compound, space group, case, method, remark, result
Mo4S5Te3, #6, +2% uniaxial strain along [010], PET-MAD-S 1.6+D3(BJ) (machine-learned potential), -, atomic volume 20.9 Å³ per atom
Ga4TeSe3, #156, -, HSE06@PBE, -, calculated electronic band gap 1.10 eV
fcc Al, -, "+2% biaxial strain in the (001) plane, other dimensions held", MACE-MPA-0 (machine-learned potential), -, E_strained − E_unstrained 7.119 meV atom⁻¹; average in-plane stress (σ_xx + σ_yy)/2 (tensile > 0) 3.327 GPa
WMo2CrN4, #156, -, DFT-PBE, doubtful: it includes the strain energy of another functional's geometry, formation enthalpy -0.56 eV/atom
Fe8Co5Ni3, #10, -0.8% biaxial strain in the (001) plane, DFT-PBE, -, unit cell dimension a 6.079 Å; unit-cell parameter b 3.044 Å; c lattice constant 9.931 Å; mass per unit volume 8.348 g cm⁻³; average nearest-neighbor distance 2.449 Å; minimum first-shell distance around Co 2.433 Å
Sn3GeO8, Cmmm, -, rigid-ion Morse (force field), without LO-TO splitting, highest-frequency Γ mode without LO–TO splitting 890 cm-1
ScBiSe2Te, -, two-dimensional crystal, DFT (r2SCAN), doubtful, valence band maximum below the vacuum level 6.55 eV
MnFeCoNi, #25, -, DFT-PBEsol, -, maximum distance from Fe to its first-shell neighbors 2.508 Å
BaSrHfZrO6, #166, +2% uniaxial strain along [1-100], HSE06@PBE, -, calculated electronic band gap 5.16 eV
Li6MnCl8, Fm-3m, -, DFT (LDA), -, total magnetic moment per atom 0.33 μB/atom
Mg6SSe5, #156, -, vdW-DF-cx, -, calculated electronic band gap 2.74 eV
Cd2MgWO6, #87, on the lattice of Sr2MgWO6, DFT-PBE, -, "average nearest-neighbor distance 2.069 Å; ⟨d_NN⟩ (Cd site, 12-fold coordination) 2.848 Å"